DFT results

[DFT (r2SCAN)] Ti3Ga4 in #139: Fermi-level DOS projected onto Ti 3d orbitals (per eV per Ti atom) = 1.35, Fermi-level DOS projected onto Ga 4s orbitals (per eV per Ga atom) = 0.011, Fermi-level DOS projected onto Ga 4p orbitals (per eV per Ga atom) = 0.16
[r2SCAN+rVV10] Ba7B4S13 in #15: E(VB) − E(VB−1) = 0.00 eV
[DFT (r2SCAN)] Mn11Si5 in #221: Fermi-level DOS projected onto Mn 3d orbitals (per eV per Mn atom) = 0.70, Fermi-level DOS projected onto Si 3p orbitals (per eV per Si atom) = 0.046
[DFT (r2SCAN)] ZrPt2In7 in #139: mean net atomic charge of Zr from Bader analysis = 1.19 e, mean net atomic charge of Pt from Bader analysis = -1.35 e, mean net atomic charge of In from Bader analysis = 0.22 e
[r2SCAN shifted to the HSE06 gap + spin-orbit coupling] K2U2MoO10 in P21/c: index of refraction at 7° to the a-axis for a wavelength of 589 nm = 1.91, refractive index for 589 nm light polarised parallel to the b-axis = 1.92, refractive index approximately perpendicular to (001) at a wavelength of 589 nm = 1.94
[DFT (r2SCAN)] double perovskite Ca2LaRuO6: band-gap shift per unit pressure = -7.9 meV/GPa, calculated band-gap deformation potential dE_g/d ln V = 1.05 eV, calculated aV (lowest direct gap) = 1.05 eV, logarithmic volume derivative of the magnetic moment = 0.09, bulk modulus = 132 GPa
[hybrid DFT (HSE06)] C4H5F2NO2 in #14: calculated Eg^dir = 7.21 eV, calculated band gap with SOC = 7.21 eV
[DFT (r2SCAN)] NaAu(IO3)4 in #14: hole effective mass at 3° from [10−1] = 6.2 m0, effective hole mass parallel to b = 6.5 m0, hole effective mass at 11° from [101] = 13 m0